Task: estimate the r2SCAN with hybrid band edges result for amorphous Si0.5Zr0.5O1.45N0.36 on GaN (remark: a learned potential made the glass).
Answer: hole barrier 0.455 eV

Q: What does hybrid DFT (HSE06) give for Si(111)/Y3Si5(0001) heterointerface with Se atoms occupying Si sites (1.3×10¹⁴ per cm²) (remark: a lone dopant may differ; an idealized interface; the same calculation in r2SCAN failed its lab check)?
A: The electron barrier is 0.14 eV and the hole barrier is 1.01 eV.